Simulation summary

formula & theory & remark & formation energy relative to CH4(g), NH3(g) and H2(g) [eV] \\
\hline
CH2CN surface species on a NiAl(100) slab with aluminum termination & optB88-vdW//rev-vdW-DF2 & the same calculation in rev-vdW-DF2 missed its lab check & 1.01 \\